DFT results

formula	space group	theory	average Bader volume per Sc atom [Å³]	average Bader volume per Pt atom [Å³]	average Bader volume per Ag atom [Å³]
Sc₄Pt₅Ag	P4/mmm	r2SCAN meta-GGA	9.9	23.5	15.6